transition-state theory on ωB97M-V//r²SCAN+rVV10 predicts that tricarbonyl(2,3-dimethylbutadiene)ruthenium adsorbed on Si(100)-(2×1), with one NH2 and one H on each dimer, and every NH2 on the same side of the row (1.18 nm² cell, gas at 10 Pa) (remark: not checked against measurements) has a log10 of the equilibrium site occupancy (fraction of sites) by the intact molecule at 250 °C, neglecting reactions of -8.4.

transition-state theory on optB88-vdW//r²SCAN+rVV10 predicts that HfCl4 adsorbed on a full inhibitor layer of aniline (bound by aniline → C6H6N* + ½ H2; 3.7 per nm²), less one molecule per cell, on bare Cu(110) slab (cell footprint 1.08 nm², gas pressure set to 10 Pa) (remark: not checked against measurements; with estimated vibrations) has a log10 of the equilibrium site occupancy (fraction of sites) by the intact molecule at 250 °C, neglecting reactions of 0.0.

transition-state theory on r²SCAN+rVV10 predicts that MoCl5 adsorbed on a full inhibitor layer of pinacolborane (bound by HBpin → BC6H12O2* + ½ H2; 2.7 per nm²), less one molecule per cell, on bare W(110) (1.48 nm² cell, gas at 10 Pa) (remark: not checked against measurements; with estimated vibrations) has a log10 of the equilibrium site occupancy (fraction of sites) by the intact molecule at 400 °C, neglecting reactions of 0.0.

transition-state theory on ωB97M-V//r²SCAN+rVV10 predicts that bis(ethylcyclopentadienyl)ruthenium adsorbed on a full inhibitor layer of phenol (bound by phenol → C6H5O* + H*; 1.7 per nm²) on amorphous Si3N4 with 4.3×10¹⁴ cm⁻² NH2 and 4.3×10¹⁴ cm⁻² NH (cell footprint 1.16 nm², gas pressure set to 10 Pa) (remark: not checked against measurements; one patch of a glass that a learned potential made; the slab has a lower form; with estimated vibrations) has a log10 of the equilibrium site occupancy (fraction of sites) by the intact molecule at 250 °C, neglecting reactions of -3.6.

transition-state theory on rev-vdW-DF2//r²SCAN+rVV10 predicts that RuO4 adsorbed on a full inhibitor layer of butyltrihydroxysilane (bound by Si(nBu)(OH)3 → SiC4H11O3* + ½ H2; 5.1 per nm²), less one molecule per cell, on bare Ru(0001) slab (cell footprint 1.57 nm², gas pressure set to 10 Pa) (remark: not checked against measurements; the adsorbed precursor is ionized, so this holds only at about one per cell; the reference layer relaxed to a lower form; with estimated vibrations) has a log10 of the equilibrium site occupancy (fraction of sites) by the intact molecule at 250 °C, neglecting reactions of -2.5.

transition-state theory on optB88-vdW//r²SCAN+rVV10 gives HfCl4 adsorbed on a full inhibitor layer of aniline (bound by aniline + OH* → C6H6N* + H2O; 4.6 per nm²), less one molecule per cell, on (-111) facet of monoclinic HfO2 bearing 2.3 terminal and 2.3 bridging hydroxyl (OH) groups per square nanometer (cell footprint 1.31 nm², gas pressure set to 10 Pa) (remark: not checked against measurements; with estimated vibrations) a log10 of the equilibrium site occupancy (fraction of sites) by the intact molecule at 250 °C, neglecting reactions of -7.9.

transition-state theory on optB88-vdW//r²SCAN+rVV10 gives bis(N,N'-diisopropylacetamidinato)manganese adsorbed on a full inhibitor layer of (dimethylamino)trimethylsilane (bound by SiMe3(NMe2) + H* → SiC3H9* + C2H7N; 2.8 per nm²) on amorphous SiO2 with 4.1 OH per nm² (1.45 nm² cell, gas at 10 Pa) (remark: not checked against measurements; one patch of a glass that a learned potential made; the slab has a lower form; with estimated vibrations) a log10 of the equilibrium site occupancy (fraction of sites) by the intact molecule at 250 °C, neglecting reactions of -4.5.

transition-state theory on r²SCAN+rVV10 gives tris(methylcyclopentadienyl)yttrium adsorbed on clean TiN(100) (cell footprint 1.16 nm², gas pressure set to 10 Pa) (remark: not checked against measurements) a log10 of the equilibrium site occupancy (fraction of sites) by the intact molecule at 250 °C, neglecting reactions of -3.8.

transition-state theory on HSE06-D3(BJ)//r²SCAN+rVV10 gives HfCl4 adsorbed on a full inhibitor layer of 3-hexyne (bound by hexyne + H* → C6H11*; 2.8 per nm²) on OH-terminated wz-CoO(0001), 5.7 bridge-bonded OH per nm², a model for cobalt's native oxide (cell footprint 1.40 nm², gas pressure set to 10 Pa) (remark: not checked against measurements; with estimated vibrations) a log10 of the equilibrium site occupancy (fraction of sites) by the intact molecule at 250 °C, neglecting reactions of -9.2.

transition-state theory on r²SCAN+rVV10 gives tetrakis(dimethylamido)hafnium adsorbed on a full inhibitor layer of 3-hexyne (bound by hexyne → C6H9* + ½ H2; 3.2 per nm²) on bare cubic-phase TaN(100) with a distortion (cell footprint 1.54 nm², gas pressure set to 10 Pa) (remark: not checked against measurements; its electronic state is in doubt; the ideal slab's distortion is peculiar to this cell; with estimated vibrations) a log10 of the equilibrium site occupancy (fraction of sites) by the intact molecule at 250 °C, neglecting reactions of -8.3.

transition-state theory on HSE06-D3(BJ)//r²SCAN+rVV10 gives H2 adsorbed on Cu2O(100) with 5.6 bridging OH per nm² (a model of copper's native oxide), carrying the product of O-H* + Mo(MeCp)(CO)2(NO) → O-Mo(CO)2(NO)* + MeCpH (cell footprint 1.43 nm², gas pressure set to 10 Pa) (remark: not checked against measurements) a log10 of the equilibrium site occupancy (fraction of sites) by the intact molecule at 250 °C, neglecting reactions of -9.2.

transition-state theory on rev-vdW-DF2//r²SCAN+rVV10 predicts that Mo(CO)6 adsorbed on a full inhibitor layer of octylphosphonic acid (bound by OctPO3H2 → OctPO3H2*; 4.5 per nm²), less one molecule per cell, on amorphous Al2O3 with 7.2×10¹⁴ OH/cm² (cell footprint 1.11 nm², gas pressure set to 10 Pa) (remark: not checked against measurements; one patch of a glass that a learned potential made; the reference layer relaxed to a lower form; the slab has a lower form; with estimated vibrations) has a log10 of the equilibrium site occupancy (fraction of sites) by the intact molecule at 250 °C, neglecting reactions of -8.4.

transition-state theory on rev-vdW-DF2//r²SCAN+rVV10 gives H2 adsorbed on amorphous TiO2 with 4.1 OH per nm², carrying the product of O-H* + Ru(chd)(CO)3 → O-Ru(CO)3(chd·H)* (cell footprint 1.46 nm², gas pressure set to 10 Pa) (remark: not checked against measurements; one patch of a glass that a learned potential made) a log10 of the equilibrium site occupancy (fraction of sites) by the intact molecule at 250 °C, neglecting reactions of -8.7.

transition-state theory on r²SCAN+rVV10 predicts that MoO2Cl2 adsorbed on a full inhibitor layer of butanethiol (bound by BuSH → C4H9S* + ½ H2; 6.5 per nm²) on clean NiAl(110) (cell footprint 0.92 nm², gas pressure set to 10 Pa) (remark: not checked against measurements; with estimated vibrations) has a log10 of the equilibrium site occupancy (fraction of sites) by the intact molecule at 400 °C, neglecting reactions of -8.7.

transition-state theory on optB88-vdW//r²SCAN+rVV10 gives MoO2Cl2 adsorbed on a full inhibitor layer of CF3C2H4SH (bound by CF3C2H4SH → C3H4SF3* + ½ H2; 5.9 per nm²), less one molecule per cell, on bare Mo(110) slab (cell footprint 1.54 nm², gas pressure set to 10 Pa) (remark: not checked against measurements; it binds more strongly between the inhibitors; the reference layer relaxed to a lower form; with estimated vibrations) a log10 of the equilibrium site occupancy (fraction of sites) by the intact molecule at 400 °C, neglecting reactions of -9.5.

transition-state theory on rev-vdW-DF2//r²SCAN+rVV10 gives tricarbonyl(trimethylenemethane)ruthenium adsorbed on a full inhibitor layer of aniline (bound by aniline + OH* → C6H6N* + H2O; 2.7 per nm²) on Mo native oxide, modeled as a-MoO3 with 4.1 OH/nm² (cell footprint 1.46 nm², gas pressure set to 10 Pa) (remark: not checked against measurements; one patch of a glass that a learned potential made; with estimated vibrations) a log10 of the equilibrium site occupancy (fraction of sites) by the intact molecule at 250 °C, neglecting reactions of -7.8.